Relaxed structures from a DFT study of these cases:
- a 2-atom Ru cluster on bare monoclinic WO3(001)
- a single Ru adatom on bare monoclinic WO3(001)
- a 3-atom Ru cluster on bare monoclinic WO3(001)
- a 4-atom Ru cluster on bare monoclinic WO3(001)
- a 5-atom Ru cluster on bare monoclinic WO3(001)
- a 6-atom Ru cluster on bare monoclinic WO3(001)

They can include metastable forms and reference structures, such as a clean host or a free molecule. Learned potentials proposed many of the starting structures, and made any amorphous part.

A slab (O96Ru3W32, net moment 5.7 μB), relaxed in rev-vdW-DF2 with the first 64 atoms held:
131
Lattice="10.4162 0 0 -0.0416 10.4161 0 0 0 34.3" pbc="T T F"
O 4.424 1.112 2
O 9.318 1.441 2.007
O 9.612 6.32 2
O 4.089 6.649 2.007
W 4.149 1.048 3.661
W 9.276 1.123 3.662
O 8.126 4.812 3.746
O 2.88 4.854 3.699
W 4.048 6.331 3.662
W 9.336 6.256 3.661
O 2.897 10.02 3.746
O 8.067 10.062 3.699
O 2.665 2.281 3.782
O 5.56 5.126 3.781
O 7.852 7.489 3.782
O 0.332 10.335 3.781
O 7.857 2.3 4.171
O 0.109 2.528 4.24
O 5.28 2.56 4.194
O 0.368 5.108 4.168
O 2.628 7.508 4.171
O 5.297 7.736 4.24
O 0.051 7.768 4.194
O 5.555 10.316 4.168
W 1.564 3.659 4.407
W 6.673 3.763 4.408
W 6.751 8.867 4.407
W 1.444 8.971 4.408
O 9.296 0.739 5.964
O 3.805 1.02 5.976
O 4.067 5.947 5.964
O 8.992 6.228 5.976
O 1.916 3.687 6.095
O 6.723 4.072 6.104
O 7.103 8.895 6.095
O 1.494 9.28 6.104
W 4.214 0.994 7.665
W 9.344 1.102 7.664
O 0.459 2.131 7.727
O 5.624 2.179 7.666
O 8.207 2.538 7.728
O 0.05 4.708 7.725
W 9.402 6.202 7.665
W 4.115 6.31 7.664
O 5.646 7.339 7.727
O 0.395 7.387 7.666
O 2.978 7.746 7.728
O 5.237 9.916 7.725
O 3.039 2.491 8.233
O 5.211 4.751 8.222
O 2.626 5.152 8.223
O 8.226 7.699 8.233
O -0.018 9.959 8.222
O 7.813 10.36 8.223
W 1.601 3.622 8.293
W 6.707 3.694 8.293
O 7.883 5.107 8.284
W 6.788 8.83 8.293
W 1.478 8.902 8.293
O 2.654 10.315 8.284
O 4.554 1.029 9.857
O 9.432 1.367 9.868
O 9.741 6.237 9.857
O 4.203 6.575 9.868
O 6.75 3.273 10.018
O 1.217 3.593 10.02
O 1.502 8.461 9.999
O 6.398 8.799 10.013
W 4.203 0.979 11.571
W 9.46 0.967 11.565
O 3.08 4.697 11.62
W 4.221 6.193 11.571
W 9.403 6.22 11.567
O 7.887 7.3 11.632
O 3.1 9.848 11.616
O 8.261 9.914 11.594
O 2.704 2.107 11.661
O 8.338 4.665 11.703
O 5.739 5.082 11.664
O 0.513 10.297 11.659
O 0.491 5.126 12.122
O 2.706 7.263 12.137
O 7.942 2.072 12.16
O 0.112 2.452 12.193
O 5.294 2.49 12.154
W 1.585 3.61 12.171
W 6.827 3.566 12.162
O 0.05 7.715 12.152
O 5.303 7.654 12.201
W 1.61 8.776 12.204
W 6.79 8.806 12.193
O 5.673 10.314 12.165
O 3.729 0.852 13.709
O 9.508 0.472 13.765
O 4.257 5.739 13.767
O 9.029 6.19 13.838
O 1.855 3.632 13.943
O 7.209 8.724 13.907
O 1.686 9.095 13.944
O 6.868 3.927 13.954
O 5.728 2.028 15.348
W 4.287 0.792 15.363
O 5.377 9.776 15.438
W 9.536 0.77 15.462
W 4.274 6.047 15.467
W 9.381 6.202 15.527
O 0.522 2.031 15.706
O 8.413 2.351 15.66
O 5.773 7.134 15.746
O 0.492 7.271 15.716
O 3.194 7.584 15.716
O 0.089 4.702 15.84
O 3.155 2.423 15.869
W 6.998 3.494 15.961
W 1.573 3.577 16.062
O 2.746 5.084 16.081
O 8.013 10.226 16.114
O 5.257 4.559 16.18
O 8.008 5.005 16.243
W 1.693 8.644 16.249
W 6.827 8.709 16.202
O 0.215 9.883 16.158
O 8.356 7.573 16.3
O 2.934 10.235 16.388
Ru 4.607 2.626 17.219
O 6.597 2.963 17.654
O 6.348 8.863 17.839
O 1.525 3.414 17.873
O 1.733 8.389 17.944
Ru 3.704 0.566 18.335
Ru 2.973 2.632 18.985

A slab (O96Ru4W32, net moment 2.1 μB), relaxed in r2SCAN+rVV10 with the first 64 atoms held:
132
Lattice="10.4162 0 0 -0.0416 10.4161 0 0 0 34.3" pbc="T T F"
O 4.424 1.112 2
O 9.318 1.441 2.007
O 9.612 6.32 2
O 4.089 6.649 2.007
W 4.149 1.048 3.661
W 9.276 1.123 3.662
O 8.126 4.812 3.746
O 2.88 4.854 3.699
W 4.048 6.331 3.662
W 9.336 6.256 3.661
O 2.897 10.02 3.746
O 8.067 10.062 3.699
O 2.665 2.281 3.782
O 5.56 5.126 3.781
O 7.852 7.489 3.782
O 0.332 10.335 3.781
O 7.857 2.3 4.171
O 0.109 2.528 4.24
O 5.28 2.56 4.194
O 0.368 5.108 4.168
O 2.628 7.508 4.171
O 5.297 7.736 4.24
O 0.051 7.768 4.194
O 5.555 10.316 4.168
W 1.564 3.659 4.407
W 6.673 3.763 4.408
W 6.751 8.867 4.407
W 1.444 8.971 4.408
O 9.296 0.739 5.964
O 3.805 1.02 5.976
O 4.067 5.947 5.964
O 8.992 6.228 5.976
O 1.916 3.687 6.095
O 6.723 4.072 6.104
O 7.103 8.895 6.095
O 1.494 9.28 6.104
W 4.214 0.994 7.665
W 9.344 1.102 7.664
O 0.459 2.131 7.727
O 5.624 2.179 7.666
O 8.207 2.538 7.728
O 0.05 4.708 7.725
W 9.402 6.202 7.665
W 4.115 6.31 7.664
O 5.646 7.339 7.727
O 0.395 7.387 7.666
O 2.978 7.746 7.728
O 5.237 9.916 7.725
O 3.039 2.491 8.233
O 5.211 4.751 8.222
O 2.626 5.152 8.223
O 8.226 7.699 8.233
O -0.018 9.959 8.222
O 7.813 10.36 8.223
W 1.601 3.622 8.293
W 6.707 3.694 8.293
O 7.883 5.107 8.284
W 6.788 8.83 8.293
W 1.478 8.902 8.293
O 2.654 10.315 8.284
O 4.554 1.029 9.857
O 9.432 1.367 9.868
O 9.741 6.237 9.857
O 4.203 6.575 9.868
O 6.744 3.271 9.985
O 1.215 3.596 9.997
O 1.515 8.481 9.986
O 6.4 8.807 9.994
W 4.192 1.02 11.554
W 9.459 0.958 11.554
O 2.717 2.123 11.626
O 3.052 4.723 11.582
O 5.721 5.076 11.649
W 4.231 6.166 11.555
W 9.376 6.232 11.559
O 7.91 7.351 11.618
O 8.241 9.934 11.588
O 8.31 4.69 11.671
O 3.088 9.893 11.652
O 0.492 10.286 11.653
O 7.954 2.095 12.101
O 5.299 2.493 12.097
O 0.473 5.105 12.141
O 2.726 7.302 12.109
O 0.084 7.702 12.114
O 5.66 10.319 12.128
O 0.131 2.448 12.161
W 1.568 3.621 12.17
W 6.839 3.556 12.18
O 5.323 7.654 12.162
W 1.619 8.77 12.178
W 6.755 8.834 12.182
O 9.437 0.59 13.724
O 4.225 5.788 13.711
O 8.992 6.208 13.721
O 3.844 0.961 13.777
O 1.957 3.551 13.894
O 6.836 3.817 13.927
O 7.111 8.806 13.91
O 1.667 9.099 13.917
W 9.469 0.868 15.417
W 4.25 6.085 15.402
W 9.475 6.154 15.376
W 4.125 0.947 15.468
O 0.159 4.695 15.489
O 0.488 7.305 15.456
O 5.714 7.277 15.639
O 0.485 2.058 15.668
O 8.298 2.333 15.731
O 3.135 7.581 15.71
O 5.628 2.062 15.767
O 5.296 9.925 15.789
W 1.628 3.545 16.043
O 2.796 5.039 15.99
O 8.013 5.013 16.013
O 0.127 9.905 16.045
O 7.964 10.242 16.038
O 3.089 2.364 16.143
W 6.803 3.455 16.097
O 5.358 4.716 16.061
O 8.371 7.621 16.107
W 1.644 8.725 16.062
W 6.737 8.805 16.098
O 2.779 10.216 16.18
O 1.255 3.708 17.769
O 1.496 8.323 17.783
O 6.966 3.46 17.86
O 6.672 8.637 17.859
Ru 8.382 5.101 18.008
Ru 8.412 7.36 18.092
Ru 0.05 5.014 18.776
Ru 0.107 7.296 18.86

A slab (O96Ru4W32, net moment 2.1 μB), relaxed in r2SCAN+rVV10 with the first 64 atoms held:
132
Lattice="10.4162 0 0 -0.0416 10.4161 0 0 0 34.3" pbc="T T F"
O 4.424 1.112 2
O 9.318 1.441 2.007
O 9.612 6.32 2
O 4.089 6.649 2.007
W 4.149 1.048 3.661
W 9.276 1.123 3.662
O 8.126 4.812 3.746
O 2.88 4.854 3.699
W 4.048 6.331 3.662
W 9.336 6.256 3.661
O 2.897 10.02 3.746
O 8.067 10.062 3.699
O 2.665 2.281 3.782
O 5.56 5.126 3.781
O 7.852 7.489 3.782
O 0.332 10.335 3.781
O 7.857 2.3 4.171
O 0.109 2.528 4.24
O 5.28 2.56 4.194
O 0.368 5.108 4.168
O 2.628 7.508 4.171
O 5.297 7.736 4.24
O 0.051 7.768 4.194
O 5.555 10.316 4.168
W 1.564 3.659 4.407
W 6.673 3.763 4.408
W 6.751 8.867 4.407
W 1.444 8.971 4.408
O 9.296 0.739 5.964
O 3.805 1.02 5.976
O 4.067 5.947 5.964
O 8.992 6.228 5.976
O 1.916 3.687 6.095
O 6.723 4.072 6.104
O 7.103 8.895 6.095
O 1.494 9.28 6.104
W 4.214 0.994 7.665
W 9.344 1.102 7.664
O 0.459 2.131 7.727
O 5.624 2.179 7.666
O 8.207 2.538 7.728
O 0.05 4.708 7.725
W 9.402 6.202 7.665
W 4.115 6.31 7.664
O 5.646 7.339 7.727
O 0.395 7.387 7.666
O 2.978 7.746 7.728
O 5.237 9.916 7.725
O 3.039 2.491 8.233
O 5.211 4.751 8.222
O 2.626 5.152 8.223
O 8.226 7.699 8.233
O -0.018 9.959 8.222
O 7.813 10.36 8.223
W 1.601 3.622 8.293
W 6.707 3.694 8.293
O 7.883 5.107 8.284
W 6.788 8.83 8.293
W 1.478 8.902 8.293
O 2.654 10.315 8.284
O 4.554 1.029 9.857
O 9.432 1.367 9.868
O 9.741 6.237 9.857
O 4.203 6.575 9.868
O 6.741 3.275 9.985
O 1.206 3.586 9.992
O 1.514 8.483 9.986
O 6.399 8.795 9.994
W 4.187 1.025 11.554
W 9.449 0.959 11.554
O 2.719 2.139 11.628
O 3.042 4.729 11.566
W 4.222 6.164 11.559
W 9.373 6.228 11.554
O 7.906 7.339 11.631
O 8.244 9.928 11.572
O 8.309 4.686 11.654
O 5.715 5.08 11.68
O 3.076 9.903 11.656
O 0.486 10.294 11.663
O 7.952 2.088 12.094
O 5.307 2.496 12.103
O 0.475 5.109 12.108
O 2.731 7.317 12.12
O 0.078 7.702 12.096
O 5.665 10.316 12.106
O 0.129 2.442 12.181
W 1.56 3.625 12.174
W 6.844 3.558 12.187
O 5.326 7.647 12.192
W 1.605 8.774 12.178
W 6.753 8.835 12.173
O 3.872 0.963 13.717
O 4.142 5.738 13.716
O 9.066 6.159 13.731
O 9.39 0.573 13.768
O 1.917 3.608 13.902
O 6.909 3.814 13.928
O 7.154 8.841 13.892
O 1.591 9.092 13.918
W 4.2 0.958 15.402
W 4.244 6.191 15.38
W 9.384 6.158 15.419
O 5.71 7.287 15.429
W 9.454 0.826 15.465
O 5.696 2.09 15.642
O 0.437 7.313 15.643
O 3.097 7.615 15.556
O 0.487 2.032 15.67
O 0.148 4.707 15.715
O 5.354 9.935 15.657
O 8.351 2.311 15.913
O 3.12 2.381 16.025
O 5.381 4.72 15.984
W 1.564 3.48 16.076
W 6.913 3.47 16.133
O 8.049 4.978 16.088
O 2.754 5.09 16.095
O 8.284 7.546 16.055
W 1.619 8.758 16.068
W 6.805 8.758 16.051
O 2.811 10.237 16.062
O 7.981 10.207 16.13
O 0.135 9.925 16.152
O 1.459 3.538 17.843
O 1.796 8.404 17.797
O 6.41 8.561 17.768
O 6.656 3.435 17.882
Ru 5.215 5.073 17.985
Ru 2.964 5.069 18.086
Ru 5.263 7.175 18.747
Ru 2.987 7.165 18.875

A slab (O96Ru4W32, net moment 2.1 μB), relaxed in r2SCAN+rVV10 with the first 64 atoms held:
132
Lattice="10.4162 0 0 -0.0416 10.4161 0 0 0 34.3" pbc="T T F"
O 4.424 1.112 2
O 9.318 1.441 2.007
O 9.612 6.32 2
O 4.089 6.649 2.007
W 4.149 1.048 3.661
W 9.276 1.123 3.662
O 8.126 4.812 3.746
O 2.88 4.854 3.699
W 4.048 6.331 3.662
W 9.336 6.256 3.661
O 2.897 10.02 3.746
O 8.067 10.062 3.699
O 2.665 2.281 3.782
O 5.56 5.126 3.781
O 7.852 7.489 3.782
O 0.332 10.335 3.781
O 7.857 2.3 4.171
O 0.109 2.528 4.24
O 5.28 2.56 4.194
O 0.368 5.108 4.168
O 2.628 7.508 4.171
O 5.297 7.736 4.24
O 0.051 7.768 4.194
O 5.555 10.316 4.168
W 1.564 3.659 4.407
W 6.673 3.763 4.408
W 6.751 8.867 4.407
W 1.444 8.971 4.408
O 9.296 0.739 5.964
O 3.805 1.02 5.976
O 4.067 5.947 5.964
O 8.992 6.228 5.976
O 1.916 3.687 6.095
O 6.723 4.072 6.104
O 7.103 8.895 6.095
O 1.494 9.28 6.104
W 4.214 0.994 7.665
W 9.344 1.102 7.664
O 0.459 2.131 7.727
O 5.624 2.179 7.666
O 8.207 2.538 7.728
O 0.05 4.708 7.725
W 9.402 6.202 7.665
W 4.115 6.31 7.664
O 5.646 7.339 7.727
O 0.395 7.387 7.666
O 2.978 7.746 7.728
O 5.237 9.916 7.725
O 3.039 2.491 8.233
O 5.211 4.751 8.222
O 2.626 5.152 8.223
O 8.226 7.699 8.233
O -0.018 9.959 8.222
O 7.813 10.36 8.223
W 1.601 3.622 8.293
W 6.707 3.694 8.293
O 7.883 5.107 8.284
W 6.788 8.83 8.293
W 1.478 8.902 8.293
O 2.654 10.315 8.284
O 4.554 1.029 9.857
O 9.432 1.367 9.868
O 9.741 6.237 9.857
O 4.203 6.575 9.868
O 6.726 3.252 9.98
O 1.229 3.576 9.995
O 1.501 8.465 9.983
O 6.417 8.781 9.998
W 9.467 0.922 11.549
W 4.171 0.957 11.549
W 4.236 6.126 11.548
O 3.098 4.703 11.573
O 8.327 4.661 11.577
O 5.769 5.108 11.624
W 9.365 6.155 11.564
O 3.109 9.867 11.584
O 8.274 9.921 11.565
O 0.535 10.308 11.632
O 2.739 2.121 11.656
O 7.951 7.344 11.714
O 5.714 10.356 12.043
O 7.969 2.099 12.095
O 5.291 2.499 12.126
O 0.545 5.13 12.064
O 2.751 7.303 12.092
O 0.134 2.459 12.163
W 6.806 3.511 12.162
W 1.561 3.594 12.182
O 0.089 7.698 12.156
O 5.329 7.67 12.161
W 1.591 8.721 12.168
W 6.736 8.822 12.174
O 9.466 0.613 13.7
O 4.254 5.823 13.715
O 9.153 5.954 13.72
O 3.917 0.83 13.751
O 1.942 3.563 13.893
O 6.856 3.872 13.877
O 7.025 8.91 13.9
O 1.721 9.113 13.877
W 9.489 0.897 15.401
W 4.28 6.098 15.418
W 9.466 6.257 15.413
O 0.542 7.314 15.354
W 4.209 0.904 15.451
O 5.689 2.066 15.587
O 8.352 2.406 15.628
O 0.528 2.051 15.732
O 0.213 4.681 15.735
O 5.719 7.29 15.682
O 3.136 7.562 15.741
O 8.365 7.687 15.756
O 5.35 9.935 15.931
O 2.841 5.007 16.018
O 7.964 5.097 16.044
O 0.146 9.903 15.961
O 3.171 2.325 16.112
W 6.829 3.465 16.066
O 5.372 4.707 16.066
W 1.657 8.74 16.058
W 6.839 8.786 16.113
O 8.003 10.301 16.055
W 1.703 3.502 16.153
O 2.808 10.201 16.158
O 6.909 3.21 17.823
Ru -0.017 5.072 17.776
O 1.417 8.344 17.761
O 1.442 3.547 17.913
O 6.926 8.513 17.855
Ru 8.136 4.966 18.012
Ru 10.377 7.137 18.586
Ru 8.136 7.088 18.81

A slab (O96Ru4W32, net moment 2.1 μB), relaxed in r2SCAN+rVV10 with the first 64 atoms held:
132
Lattice="10.4162 0 0 -0.0416 10.4161 0 0 0 34.3" pbc="T T F"
O 4.424 1.112 2
O 9.318 1.441 2.007
O 9.612 6.32 2
O 4.089 6.649 2.007
W 4.149 1.048 3.661
W 9.276 1.123 3.662
O 8.126 4.812 3.746
O 2.88 4.854 3.699
W 4.048 6.331 3.662
W 9.336 6.256 3.661
O 2.897 10.02 3.746
O 8.067 10.062 3.699
O 2.665 2.281 3.782
O 5.56 5.126 3.781
O 7.852 7.489 3.782
O 0.332 10.335 3.781
O 7.857 2.3 4.171
O 0.109 2.528 4.24
O 5.28 2.56 4.194
O 0.368 5.108 4.168
O 2.628 7.508 4.171
O 5.297 7.736 4.24
O 0.051 7.768 4.194
O 5.555 10.316 4.168
W 1.564 3.659 4.407
W 6.673 3.763 4.408
W 6.751 8.867 4.407
W 1.444 8.971 4.408
O 9.296 0.739 5.964
O 3.805 1.02 5.976
O 4.067 5.947 5.964
O 8.992 6.228 5.976
O 1.916 3.687 6.095
O 6.723 4.072 6.104
O 7.103 8.895 6.095
O 1.494 9.28 6.104
W 4.214 0.994 7.665
W 9.344 1.102 7.664
O 0.459 2.131 7.727
O 5.624 2.179 7.666
O 8.207 2.538 7.728
O 0.05 4.708 7.725
W 9.402 6.202 7.665
W 4.115 6.31 7.664
O 5.646 7.339 7.727
O 0.395 7.387 7.666
O 2.978 7.746 7.728
O 5.237 9.916 7.725
O 3.039 2.491 8.233
O 5.211 4.751 8.222
O 2.626 5.152 8.223
O 8.226 7.699 8.233
O -0.018 9.959 8.222
O 7.813 10.36 8.223
W 1.601 3.622 8.293
W 6.707 3.694 8.293
O 7.883 5.107 8.284
W 6.788 8.83 8.293
W 1.478 8.902 8.293
O 2.654 10.315 8.284
O 4.554 1.029 9.857
O 9.432 1.367 9.868
O 9.741 6.237 9.857
O 4.203 6.575 9.868
O 6.76 3.29 9.99
O 1.204 3.599 9.995
O 1.537 8.494 9.984
O 6.386 8.812 9.991
W 9.458 0.939 11.553
W 4.191 1.052 11.554
O 2.7 2.121 11.599
O 3.054 4.715 11.56
W 4.22 6.152 11.553
W 9.38 6.277 11.565
O 7.891 7.353 11.584
O 8.243 9.926 11.57
O 8.318 4.714 11.743
O 5.725 5.093 11.666
O 3.103 9.899 11.698
O 0.509 10.305 11.658
O 5.293 2.514 12.046
O 0.086 7.739 12.044
O 7.95 2.094 12.093
O 0.483 5.124 12.139
O 2.72 7.295 12.105
O 5.671 10.334 12.124
O 0.116 2.459 12.165
W 1.544 3.626 12.156
W 6.857 3.563 12.175
O 5.304 7.663 12.159
W 1.643 8.781 12.195
W 6.729 8.835 12.166
O 9.416 0.577 13.708
O 4.173 5.805 13.73
O 9.1 6.391 13.716
O 3.894 1.04 13.766
O 1.982 3.549 13.867
O 6.779 3.765 13.924
O 7.104 8.782 13.888
O 1.646 9.053 13.933
W 9.445 0.898 15.399
O 0.489 5.06 15.394
W 4.214 6.116 15.421
W 9.399 6.103 15.405
W 4.143 1.025 15.466
O 0.158 2.395 15.518
O 5.324 7.636 15.583
O 5.601 10.293 15.73
O 7.993 2.047 15.781
O 8.346 4.657 15.781
O 2.786 7.339 15.799
O 0.122 7.658 15.814
O 5.322 2.424 15.889
W 1.586 3.575 15.998
O 5.65 5.069 16.029
O 8.263 9.92 16.025
O 2.755 2.111 16.119
W 6.824 3.534 16.097
O 3.065 4.77 16.069
O 7.89 7.214 16.087
W 6.712 8.852 16.059
O 3.095 9.992 16.145
O 0.416 10.283 16.066
W 1.649 8.814 16.184
O 1.122 3.735 17.703
O 6.609 8.707 17.816
O 7.038 3.612 17.854
Ru -0.016 7.102 17.862
O 1.511 8.587 17.941
Ru 8.132 7.189 18.066
Ru -0.019 5.056 18.722
Ru 8.127 5.075 18.844

A slab (O96Ru4W32, net moment 2.4 μB), relaxed in r2SCAN+rVV10 with the first 64 atoms held:
132
Lattice="10.4162 0 0 -0.0416 10.4161 0 0 0 34.3" pbc="T T F"
O 4.424 1.112 2
O 9.318 1.441 2.007
O 9.612 6.32 2
O 4.089 6.649 2.007
W 4.149 1.048 3.661
W 9.276 1.123 3.662
O 8.126 4.812 3.746
O 2.88 4.854 3.699
W 4.048 6.331 3.662
W 9.336 6.256 3.661
O 2.897 10.02 3.746
O 8.067 10.062 3.699
O 2.665 2.281 3.782
O 5.56 5.126 3.781
O 7.852 7.489 3.782
O 0.332 10.335 3.781
O 7.857 2.3 4.171
O 0.109 2.528 4.24
O 5.28 2.56 4.194
O 0.368 5.108 4.168
O 2.628 7.508 4.171
O 5.297 7.736 4.24
O 0.051 7.768 4.194
O 5.555 10.316 4.168
W 1.564 3.659 4.407
W 6.673 3.763 4.408
W 6.751 8.867 4.407
W 1.444 8.971 4.408
O 9.296 0.739 5.964
O 3.805 1.02 5.976
O 4.067 5.947 5.964
O 8.992 6.228 5.976
O 1.916 3.687 6.095
O 6.723 4.072 6.104
O 7.103 8.895 6.095
O 1.494 9.28 6.104
W 4.214 0.994 7.665
W 9.344 1.102 7.664
O 0.459 2.131 7.727
O 5.624 2.179 7.666
O 8.207 2.538 7.728
O 0.05 4.708 7.725
W 9.402 6.202 7.665
W 4.115 6.31 7.664
O 5.646 7.339 7.727
O 0.395 7.387 7.666
O 2.978 7.746 7.728
O 5.237 9.916 7.725
O 3.039 2.491 8.233
O 5.211 4.751 8.222
O 2.626 5.152 8.223
O 8.226 7.699 8.233
O -0.018 9.959 8.222
O 7.813 10.36 8.223
W 1.601 3.622 8.293
W 6.707 3.694 8.293
O 7.883 5.107 8.284
W 6.788 8.83 8.293
W 1.478 8.902 8.293
O 2.654 10.315 8.284
O 4.554 1.029 9.857
O 9.432 1.367 9.868
O 9.741 6.237 9.857
O 4.203 6.575 9.868
O 6.755 3.276 9.992
O 1.219 3.599 10.006
O 1.524 8.49 9.996
O 6.4 8.812 10.002
W 4.199 1.029 11.548
W 9.457 0.971 11.552
O 2.707 2.119 11.622
O 3.054 4.726 11.595
O 5.718 5.075 11.644
W 4.235 6.178 11.551
W 9.383 6.243 11.563
O 7.91 7.356 11.612
O 8.24 9.94 11.593
O 8.306 4.703 11.716
O 3.089 9.899 11.671
O 0.487 10.285 11.666
O 7.952 2.092 12.094
O 5.291 2.495 12.059
W 1.572 3.623 12.145
O 0.469 5.103 12.139
O 2.732 7.302 12.113
O 0.093 7.704 12.102
O 5.651 10.318 12.127
O 0.127 2.449 12.161
W 6.837 3.56 12.16
O 5.327 7.651 12.163
W 1.626 8.779 12.162
W 6.761 8.84 12.162
O 9.421 0.596 13.737
O 4.249 5.782 13.717
O 9.016 6.271 13.736
O 3.873 1.012 13.787
O 1.962 3.541 13.882
O 6.766 3.757 13.914
O 7.116 8.816 13.897
O 1.68 9.103 13.914
W 9.473 0.869 15.428
O 0.137 4.652 15.402
W 4.265 6.085 15.402
W 9.514 6.151 15.396
W 4.158 0.96 15.475
O 0.551 7.274 15.472
O 5.752 7.245 15.64
O 0.498 2.035 15.69
O 8.33 2.378 15.716
O 3.186 7.618 15.681
O 5.31 9.902 15.679
O 5.663 2.035 15.875
O 7.938 5.042 15.851
W 1.644 3.55 15.985
O 2.773 5.081 15.959
W 1.677 8.738 16.023
O 0.131 9.892 16.007
O 3.118 2.399 16.116
W 6.828 3.477 16.096
O 5.328 4.691 16.067
O 8.418 7.678 16.069
W 6.755 8.804 16.061
O 7.962 10.281 16.071
O 2.807 10.242 16.187
O 1.232 3.765 17.695
O 1.515 8.344 17.745
Ru 8.419 5.179 17.836
O 6.583 8.674 17.822
O 7.017 3.53 17.861
Ru 8.356 7.446 18.048
Ru 0.075 5.159 18.626
Ru 0.062 7.399 18.82

A slab (O96Ru4W32, net moment 2.2 μB), relaxed in r2SCAN+rVV10 with the first 64 atoms held:
132
Lattice="10.4162 0 0 -0.0416 10.4161 0 0 0 34.3" pbc="T T F"
O 4.424 1.112 2
O 9.318 1.441 2.007
O 9.612 6.32 2
O 4.089 6.649 2.007
W 4.149 1.048 3.661
W 9.276 1.123 3.662
O 8.126 4.812 3.746
O 2.88 4.854 3.699
W 4.048 6.331 3.662
W 9.336 6.256 3.661
O 2.897 10.02 3.746
O 8.067 10.062 3.699
O 2.665 2.281 3.782
O 5.56 5.126 3.781
O 7.852 7.489 3.782
O 0.332 10.335 3.781
O 7.857 2.3 4.171
O 0.109 2.528 4.24
O 5.28 2.56 4.194
O 0.368 5.108 4.168
O 2.628 7.508 4.171
O 5.297 7.736 4.24
O 0.051 7.768 4.194
O 5.555 10.316 4.168
W 1.564 3.659 4.407
W 6.673 3.763 4.408
W 6.751 8.867 4.407
W 1.444 8.971 4.408
O 9.296 0.739 5.964
O 3.805 1.02 5.976
O 4.067 5.947 5.964
O 8.992 6.228 5.976
O 1.916 3.687 6.095
O 6.723 4.072 6.104
O 7.103 8.895 6.095
O 1.494 9.28 6.104
W 4.214 0.994 7.665
W 9.344 1.102 7.664
O 0.459 2.131 7.727
O 5.624 2.179 7.666
O 8.207 2.538 7.728
O 0.05 4.708 7.725
W 9.402 6.202 7.665
W 4.115 6.31 7.664
O 5.646 7.339 7.727
O 0.395 7.387 7.666
O 2.978 7.746 7.728
O 5.237 9.916 7.725
O 3.039 2.491 8.233
O 5.211 4.751 8.222
O 2.626 5.152 8.223
O 8.226 7.699 8.233
O -0.018 9.959 8.222
O 7.813 10.36 8.223
W 1.601 3.622 8.293
W 6.707 3.694 8.293
O 7.883 5.107 8.284
W 6.788 8.83 8.293
W 1.478 8.902 8.293
O 2.654 10.315 8.284
O 4.554 1.029 9.857
O 9.432 1.367 9.868
O 9.741 6.237 9.857
O 4.203 6.575 9.868
O 6.741 3.282 9.993
O 1.206 3.587 10.001
O 1.514 8.492 9.998
O 6.4 8.796 10.004
W 9.44 0.971 11.55
W 9.38 6.229 11.549
W 4.195 1.029 11.55
O 2.715 2.137 11.629
O 3.032 4.734 11.572
W 4.213 6.176 11.564
O 7.899 7.334 11.63
O 8.24 9.927 11.575
O 8.303 4.692 11.66
O 5.701 5.074 11.7
O 3.071 9.91 11.673
O 0.473 10.29 11.665
O 7.943 2.079 12.072
O 5.305 2.493 12.098
O 0.459 5.104 12.108
O 2.722 7.321 12.113
O 0.074 7.7 12.096
W 6.755 8.831 12.146
O 5.653 10.31 12.107
O 0.122 2.438 12.18
W 1.561 3.623 12.152
W 6.842 3.565 12.168
O 5.321 7.647 12.191
W 1.598 8.786 12.158
O 3.876 0.985 13.721
O 4.11 5.749 13.736
O 9.053 6.168 13.737
O 9.367 0.576 13.772
O 1.905 3.609 13.892
O 6.938 3.78 13.918
O 7.156 8.84 13.88
O 1.576 9.11 13.912
W 4.205 0.966 15.401
W 4.24 6.219 15.403
W 9.383 6.173 15.418
O 5.751 7.242 15.409
W 9.44 0.842 15.462
O 3.127 7.678 15.512
O 0.501 2.023 15.643
O 0.457 7.295 15.633
O 5.324 9.897 15.587
O 5.721 2.034 15.701
O 0.123 4.696 15.691
O 8.371 2.355 15.892
O 5.358 4.642 15.851
O 3.15 2.433 15.979
W 1.565 3.487 16.031
O 8.325 7.597 16.032
W 1.619 8.78 16.015
W 6.807 8.774 15.988
W 6.904 3.497 16.11
O 8.023 5.024 16.092
O 2.707 5.133 16.081
O 0.109 9.922 16.131
O 2.797 10.281 16.074
O 7.95 10.251 16.125
O 1.8 8.408 17.742
O 6.373 8.542 17.691
O 1.434 3.481 17.8
Ru 5.17 5.089 17.849
O 6.649 3.472 17.863
Ru 2.907 5.03 18.064
Ru 5.17 7.183 18.625
Ru 2.937 7.138 18.834
